Simulation summary

compound & space group & system & method & remark & formation energy E_f [eV] \\
\hline
Co₃Ni₃Cu & P6₃/m, #176 & neutral Ni monovacancy, 28 atoms per supercell, pure elements as reference & SevenNet-l3i5 (machine-learned potential) & - & 1.54 \\
Pt₃TeS₂Se₃ & P3m1, #156 & neutral Se monovacancy (site 1 of 3), 36 atoms per supercell, pure elements as reference & HSE06+D3(BJ) & doubtful: it includes the strain energy of another functional's geometry & 2.00 \\
YFe₂Ga₂C & P4/mmm, #123 & neutral Ga on the Fe site, 24 atoms per supercell, pure elements as reference & MACE-MPA-0 (machine-learned potential) & - & 1.96 \\
NaGeP & R3m & neutral Na interstitial, 48-atom cell, from the pure elements & r2SCAN & doubtful & 1.42 \\